First-principles data

With PBEsol, we obtain for KTlSeS [Ima2] (remark: doubtful) a static dielectric constant κ of 13.
With r2SCAN, we obtain for SrBiBS4 [C2/m] (under biaxial strain of -2.4% in the (100) plane) a static dielectric constant κ of 27.
With PBEsol, we obtain for Cd2Be2S3Se [R3m] (-1.5% strain along [1-100], no Poisson relaxation) a static dielectric constant κ of 9.
Calculations on Sr2Ga2Al2TeS7 [Cm] (+2.4% [100] uniaxial strain) with PBEsol yield a static dielectric constant κ of 10.
With PBEsol, we obtain for BiSb3O8 [C2] (under biaxial strain of +3% in the (001) plane) a static dielectric constant κ of 24.
With PBEsol, we obtain for Na3AgCl3Br [Pm-3m] a static dielectric constant κ of 10.
With r2SCAN, we obtain for the thallium lithium calcium oxide TlLiCa3O4 [Cm] a static dielectric constant κ of 20.
With PBEsol, we obtain for GaSeS [Pmna] (remark: doubtful: it relaxed to a cell whose proportions differ from the given one's by over 8%) a static dielectric constant κ of 17.